Simulation summary

Crystal  Space group  Case  Functional  Remark  Result
trigonal potassium hexafluorogermanate  -  sulfur substitutional on fluorine  r2SCAN with HSE06 band edges  further charges may be stable  zero-phonon transition energy for hole capture by the q = -1 defect 5.52 eV; E_rel (h⁺ capture at q = -1) 1.30 eV; ⟨ħω⟩ (h⁺ capture, initial q = -1) 48 meV; Huang–Rhys factor S (lower bound, hole capture, q = -1) 26.9; classical NMP hole-capture barrier (initial charge state -1) 3.42 eV; emission peak energy for radiative hole capture in charge state -1 4.22 eV
AgAs3Rb2Se6  P21/c  selenium self-interstitial  r2SCAN+rVV10 with HSE06 band edges  further charges may be stable  zero-phonon transition energy for hole capture by the q = -2 defect 1.29 eV; E_rel (h⁺ capture at q = -2) 0.41 eV; ⟨ħω⟩ (h⁺ capture, initial q = -2) 11 meV; Huang–Rhys factor S (lower bound, hole capture, q = -2) 39.1; classical NMP hole-capture barrier (initial charge state -2) 0.47 eV; emission peak energy for radiative hole capture in charge state -2 0.88 eV
ScHf4N5  I4/m  dilute O solute on N's site  DFT-r2SCAN  with a chemical potential of -3.46 eV for the replaced atom  E_sol relative to the pure solute element -4.72 eV
C14H30CoN2O16  P-1  (100) facet, O-terminated, with O and CH4O beneath  r2SCAN+U+rVV10  -  local magnetic moment of the topmost Co atoms 2.64 μ_B
YAgSe2  P-421m  (100) surface, ending in Se over YAg  DFT-r2SCAN  -  γ_surf 0.6 J/m^2
ordered Mg0.2Cd0.8Te  R3m  hydrogen interstitial defect  DFT-HSE06  -  charge-state transition level (−/+) referenced to the VBM 1.08 eV; charge-state transition level (−/+) under the CBM 0.70 eV
Mn0.75Zr0.25Pt3  Pm-3m  random alloy  DFT-r2SCAN  -  mean abs. μ_spin in Mn spheres 4.12 μ_B; mean abs. μ_spin in Pt spheres 0.17 μ_B
N2O2Pt  R-3m  nitrogen vacancy defect, chemical potential limit: equilibrium with host decomposition phases  r2SCAN+rVV10 with HSE06 band edges  -  defect formation energy with E_F halfway between the VBM and CBM 3.14 eV
neodymium hydroxysulfate  P21/c  oxygen vacancy defect, Wyckoff position 4e at (0.3, 0.67, 0.44)  r2SCAN with HSE06 band edges  -  zero-phonon transition energy for hole capture by the q = -1 defect 6.66 eV; E_rel (h⁺ capture at q = -1) 1.15 eV; ⟨ħω⟩ (h⁺ capture, initial q = -1) 58 meV; Huang–Rhys factor S (lower bound, hole capture, q = -1) 19.8; classical NMP hole-capture barrier (initial charge state -1) 6.62 eV; emission peak energy for radiative hole capture in charge state -1 5.51 eV
AsGeSe  Pnna  phosphorus substitutional on selenium  r2SCAN+rVV10 with HSE06 band edges  -  charge-state transition level (0/+) referenced to the VBM 0.58 eV; charge-state transition level (0/+) under the CBM 1.69 eV; charge-state transition level (−/0) referenced to the VBM 1.06 eV; charge-state transition level (−/0) under the CBM 1.20 eV
Bi4O3Sr10  I4/mmm  (101) facet, Sr-terminated, with Bi beneath  r2SCAN+rVV10  -  vacuum work function 2.5 eV
Ni4Ti3Zn  R-3m  (01-12) facet, terminated by a half-occupied layer of Ni, with TiZn beneath  DFT-r2SCAN  -  vacuum work function 3.6 eV